| compound | symmetry | method | remark | enthalpy of mixing ΔH_mix from the Cmmm end members V₅Ag and V₅Cu [meV atom⁻¹] |
|---|---|---|---|---|
| V10CuAg | C2/m | r2SCAN meta-GGA | doubtful: the cell and its end members may not have kept one structure | 8.405 |